V_Al + H near the interface of a-Al<sub>2</sub>O<sub>3</sub> on a-InGaZnO<sub>4</sub>, 1.8 Å into the amorphous Al2O3 from interface 1
functional: HSE06 hybrid DFT
remark: one site in one model; includes a wider rearrangement of the stack; the passivant doesn't stay bonded at the defect; its depth differs with its charge; not checked against measurements
H binding energy relative to interstitial H 5.2 Å into a-Al<sub>2</sub>O<sub>3</sub>, positive if bound, E<sub>F</sub> at midgap of a-InGaZnO<sub>4</sub>: 1.29 eV